Crystal	System	Theory	Remark	Result
interstitial H near the interface of SiO₂ on the polar faces of GaN	1.8 Å into the amorphous SiO2 from interface 1, the Ga face, (0001), of GaN against SiO2, bonded to 1 O at charge +1, bonded to 1 Ga at charge -1	HISS	one site in one model; the same calculation in HSE06 missed its lab check	ε(+1/-1) − E_VBM, GaN 2.98 eV
nitrogen vacancy with an added hydrogen atom near the interface of Si₃N₄ deposited on the polar faces of GaN	6.0 Å into the GaN from interface 2, the N face, (000-1), of GaN against Si3N4	HISS	one site in one model; a metastable level in HSE06; the passivant doesn't stay bonded at the defect; the same calculation in HSE06 missed its lab check	ε(+2/+1) − E_VBM, GaN 2.90 eV